DFT results

compound & symmetry & case & functional & remark & ΔE_sub [eV] \\
\hline
Sn4SeTe3 & P2/c, no. 13 & Sb-for-Se substitution, 1 of 4 replaced & DFT (LDA) & doubtful & 0.85 \\
In2Al5As7 & R3m, no. 160 & Zn-for-In substitution (site 1 of 2), 1 of 6 replaced & MACE-MPA-0 (machine-learned potential) & - & 0.04 \\
CdZn5Se6 & Cm, no. 8 & P-for-Se substitution (site 1 of 6), 1 of 18 replaced & PET-MAD-S 1.6 (machine-learned potential) & - & 1.61 \\
Li2MnBr4 & Cmmm, no. 65 & Cd-for-Li substitution, 1 of 8 replaced & r2SCAN+rVV10 & doubtful & 3.44 \\
Sr2Zn2P3 & P-1, no. 2 & Pb-for-P substitution (4-fold site), 1 of 12 replaced & DFT-PBEsol & - & 2.35 \\
Na2In2SiS6 & Cc & Sb substituting for S (site 1 of 6), 1 in 24 & PET-OMat-S+D3(BJ) (machine-learned potential) & - & 2.71 \\
SrBiO3 & C2/c & Pb substituting for Bi (site 2 of 2), 1 in 8 & DFT-PBEsol & - & 0.68 \\
hexagonal β-CuCNS & - & Re-for-Cu substitution, 1 of 8 replaced & hybrid DFT (HSE06) & - & 4.45 \\
SnW2MoS8 & Pmm2, no. 25 & In-for-W substitution (site 1 of 2), 1 of 4 replaced & r2SCAN+D3(BJ) & - & 3.69 \\
TiPdGe & P31m & Pt substituting for Ti, 1 in 9 & r2SCAN+rVV10 & - & 1.67 \\
Zn2SnSiP4 & I-4, no. 82 & Pb-for-Si substitution, 1 of 5 replaced & DFT (LDA) & doubtful: it includes the strain energy of another functional's geometry & 1.35 \\
KNaEuNbO5 & P4/nmm, no. 129 & Sn-for-Nb substitution, 1 of 4 replaced & DFT-PBEsol & - & 5.96 \\
LiSr2Fe2N3 & C2/c, no. 15 & Co-for-Fe substitution, 1 of 8 replaced & r2SCAN+rVV10 & doubtful: it includes the strain energy of another functional's geometry & 0.44 \\
KCuSe & P6_3/mmc, no. 194 & P-for-Se substitution, 1 of 8 replaced & AM05 & doubtful: it includes the strain energy of another functional's geometry & 1.15 \\
C54 titanium disilicide & - & vanadium-for-Si substitution, 1 of 24 replaced & DFT (r2SCAN) & - & 1.18 \\
LuCo3B2 & P6/mmm, no. 191 & Zr-for-Lu substitution, 1 of 6 replaced & hybrid DFT (HSE06) & - & 0.03 \\
La5Ag2Sb & I4/mcm & Li substituting for Ag, 1 in 8 & hybrid DFT (HSE06) & - & 0.75 \\
Ti4TaN4 & I4/m, no. 87 & Hf-for-Ti substitution, 1 of 16 replaced & DFT-PBEsol & - & 0.40 \\
ScIn4Ga3N8 & Cm, no. 8 & Zn-for-In substitution (site 2 of 4), 1 of 8 replaced & SevenNet-0 (machine-learned potential) & - & 0.44 \\
In8PAs3Sb4 & Cm & Ge substituting for Sb (site 2 of 4), 1 in 12 & DFT (r2SCAN) & - & 0.76 \\
Ca3Ni2Sn4 & C2/m & Al substituting for Sn (9-fold site), 1 in 16 & DFT-PBEsol & - & 0.35 \\
ScAgV2O7 & C2, no. 5 & Mo-for-vanadium substitution, 1 of 6 replaced & DFT-PBEsol & - & 2.32 \\
Ba2In7Al & C222 & Pb substituting for In (site 1 of 5), 1 in 21 & DFT-PBEsol & - & 0.28 \\
MgCd2Zn3Se6 & Cm, no. 8 & Au-for-Cd substitution (site 2 of 2), 1 of 6 replaced & hybrid DFT (HSE06) & - & 2.64 \\
Y2HfPt3Si4 & P-4m2, no. 115 & Ni-for-Pt substitution (8-fold site), 1 of 9 replaced & hybrid DFT (HSE06) & - & 1.63 \\
NbSi4C5 & I-4m2, no. 119 & N-for-C substitution (site 2 of 3), 1 of 25 replaced & r2SCAN+SOC & doubtful: it includes the strain energy of another functional's geometry & -0.88 \\
zircon-type ZrSiO4 & - & As-for-O substitution, 1 of 32 replaced & hybrid DFT (HSE06) & - & 9.30 \\
VRh3Ga2 & P4/mmm, no. 123 & Cd-for-Ga substitution, 1 of 8 replaced & hybrid DFT (HSE06) & - & 1.66 \\
TiMoS2Se2 & P3m1, no. 156 & P-for-S substitution (next to 3 Ti), 1 of 8 replaced & DFT (r2SCAN) & doubtful: it includes the strain energy of another functional's geometry & 2.32 \\
Pd3AuBi6Sb2 & R-3 & Hg substituting for Au, 1 in 4 & DFT-PBEsol & - & 0.58 \\
Cd8Se5Te3 & Pm & Sb substituting for Se (site 1 of 5), 1 in 10 & PET-OMAD-S (machine-learned potential) & - & 1.86 \\
Mg9Si5 & P6_3/m, no. 176 & Sn-for-Mg substitution (4-fold site), 1 of 18 replaced & DFT-PBEsol & - & 0.99 \\